First-principles data

formula; symmetry; system; method; remark; A(¹¹⁹Sn) principal value (smallest in magnitude) [MHz]; A(¹¹⁹Sn) principal value (middle in magnitude) [MHz]; tin-119 hyperfine tensor eigenvalue with the largest absolute value [MHz]
rutile SnO2; P42/mnm; substitutional aluminum on the tin site, charge +1, spin 1, about C1 symmetry, nucleus: Sn with 6 O at 2.06 to 2.11 Å, 3.64 Å from the atom with the most spin, mean of 2 alike; HSE06; the isotropic part lacks core polarization; 12.1; 12.7; 13.3